| Formula | System | Theory | Result |
|---|---|---|---|
| product complex of the gas-phase protolysis Ir(MeCp)(chd) + N2H4 → Ir(NH2NH)(chd) + MeCpH | singlet; MeCpH: 1-methylcyclopentadiene, chd: 1,3-cyclohexadiene | ωB97X-D3(BJ) | relative entropy at 298 K and 1 bar (vs. separated reactants) -186.3 J/(mol K); sum of Hirshfeld charges on the atoms of the first reactant -0.05 e |
| intermediate minimum on the potential energy surface for the gas-phase ligand exchange RhCl(CO)2 + BH3 → RhH(CO)2 + BH2Cl | S = 0, new bonds formed and old bonds not yet broken | ωB97X-D3(BJ) | relative entropy at 298 K and 1 bar (vs. separated reactants) -153.4 J/(mol K); Rh···B separation in the additional bonding contact between the reactants 2.43 angstrom; Mayer bond order of the extra rhodium–boron bond connecting the two reactant fragments 0.20; sum of Hirshfeld charges on the atoms of the first reactant 0.21 e |
| the product complex of the gas-phase protolysis Ir(acac)(cod) + HCl → Ir(cod)Cl + Hacac | singlet; Hacac: acetylacetone (enol), acac: acetylacetonate, cod: 1,5-cyclooctadiene | ωB97X-D3(BJ) | relative entropy at 298 K and 1 bar (vs. separated reactants) -133.3 J/(mol K); sum of Hirshfeld charges on the atoms of the first reactant 0.18 e |
| an intermediate of the gas-phase ligand exchange TiCl4 + Al(CH3)3 → Ti(CH3)Cl3 + Al(CH3)2Cl | singlet, with both the old and the new bonds | ωB97X-D3(BJ) | relative entropy at 298 K and 1 bar (vs. separated reactants) -184.9 J/(mol K); Ti···Al separation in the additional bonding contact between the reactants 2.63 angstrom; Mayer bond order of the extra titanium–aluminum bond connecting the two reactant fragments 0.24; Ti···C separation in the additional bonding contact between the reactants 2.45 angstrom; Mayer bond order of the extra titanium–carbon bond connecting the two reactant fragments 0.50; sum of Hirshfeld charges on the atoms of the first reactant -0.15 e |
| intermediate species in the formation of Mo(HCOO)(OH)I2 from MoO2I2 and HCHO by gas-phase addition | singlet, whose only reacting bonds are the old H-C and the new C-O | ωB97X-D3(BJ) | relative entropy at 298 K and 1 bar (vs. separated reactants) -170.1 J/(mol K); Mo···O separation in the additional bonding contact between the reactants 1.97 angstrom; Mayer bond order of the extra molybdenum–oxygen bond connecting the two reactant fragments 0.89; sum of Hirshfeld charges on the atoms of the first reactant 0.11 e |
| pre-reaction complex of the gas-phase ligand exchange WBr5 + BH3 → WHBr4 + BH2Br | calculated as a doublet | ωB97X-D3(BJ) | relative entropy at 298 K and 1 bar (vs. separated reactants) -125.5 J/(mol K); sum of Hirshfeld charges on the atoms of the first reactant 0.31 e; total spin population on the atoms of the first reactant 0.99 |
| reactant complex of the gas-phase reaction Hf(MeCp)2(CH3)2 + HOSiH2OSiH2OH → Hf(OSiH2OSiH2OH)(MeCp)(CH3)2 + MeCpH | singlet; path: direct proton transfer from the second OH; second reactant: a molecular model of a pair of neighbouring silanols; surface modeled: silica; MeCpH: 1-methylcyclopentadiene | ωB97X-D3(BJ) | relative entropy at 298 K and 1 bar (vs. separated reactants) -179.8 J/(mol K); sum of Hirshfeld charges on the atoms of the first reactant 0.06 e |
| post-reaction complex of the ligand exchange HfF4 + SiH2Cl2 → HfClF3 + SiH2ClF in the gas phase | spin singlet | ωB97X-D3(BJ) | relative entropy at 298 K and 1 bar (vs. separated reactants) -131.7 J/(mol K); sum of Hirshfeld charges on the atoms of the first reactant -0.06 e |